crystal & system & theory & remark & energy of the final state with respect to the neutral site plus free HCl [eV] \\
\hline
an O vacancy near the interface of SiO2 on Si0.75Ge0.25(001) strained to Si & 5.7 Å into the amorphous SiO2 from interface 1, total charge 0, reaction: Si-Si + HCl → Si-Cl + H-Si & r²SCAN & one path at one site in one model; an end point may not be fully relaxed; may include a change elsewhere in the stack; not checked against measurements & -1.31 \\